Calculated properties

Ba3Sn2Sb4 (C2/c), 121Sb Mössbauer resonance
functional: r2SCAN+rVV10
site-averaged isomer shift δ_IS (rel. to InSb): 0.26 mm/s

LaBi2Sb2 (Cmcm), 121Sb Mössbauer spectrum
functional: r2SCAN+rVV10
site-averaged isomer shift δ_IS (rel. to InSb): -0.72 mm/s

Mn2Cu3Sb4 (P63/mmc), 121Sb Mössbauer resonance
functional: r2SCAN
site-averaged isomer shift δ_IS (rel. to InSb): -0.48 mm/s

La4YSb5 (I4/m), 121Sb Mössbauer resonance
functional: r2SCAN+rVV10
site-averaged isomer shift δ_IS (rel. to InSb): 1.12 mm/s

La21Fe8C12Sb7 (Fm-3m), 121Sb Mössbauer spectrum
functional: r2SCAN
site-averaged isomer shift δ_IS (rel. to InSb): 0.68 mm/s

PdSb2O6 (P321), 121Sb Mössbauer resonance
functional: r2SCAN
site-averaged isomer shift δ_IS (rel. to InSb): 7.17 mm/s

BaCaSnSb2 (Cmc21), 121Sb Mössbauer resonance
functional: r2SCAN+rVV10
site-averaged isomer shift δ_IS (rel. to InSb): 0.41 mm/s

Sc5Sb4As (I4/mmm), 121Sb Mössbauer spectrum
functional: r2SCAN
site-averaged isomer shift δ_IS (rel. to InSb): 1.26 mm/s

LiV3Co4Sb4 (I-42m), 121Sb Mössbauer spectrum
functional: r2SCAN
site-averaged isomer shift δ_IS (rel. to InSb): 2.77 mm/s

Sr2ScPd4Sb3 (P-4m2), 121Sb Mössbauer resonance
functional: r2SCAN
site-averaged isomer shift δ_IS (rel. to InSb): 1.66 mm/s

SbSe2 (C2/m), 121Sb Mössbauer resonance
functional: r2SCAN+rVV10
site-averaged isomer shift δ_IS (rel. to InSb): -5.90 mm/s

CaIrSb2 (P4/nmm), 121Sb Mössbauer resonance
functional: r2SCAN
site-averaged isomer shift δ_IS (rel. to InSb): -0.29 mm/s